crystal & symmetry & system & theory & result \\
\hline
TiFePd6 & P4/mmm & (111) surface & r2SCAN+rVV10 & surface energy 2.26 J/m² \\
Pr2Ni2Cd & P4/mbm & - & r2SCAN meta-GGA & density 7.80 g/cm³; energy above competing phases 21 meV/atom; states at Fermi level 0.63 per eV per atom \\
Na2UO4 (sodium monouranate) & Pbam, no. 55 & - & HSE06 hybrid DFT & calculated least direct gap 3.87 eV \\
AlGeO2 & R-3m, no. 166 & - & r2SCAN meta-GGA & volume 10.8 Å³ per atom \\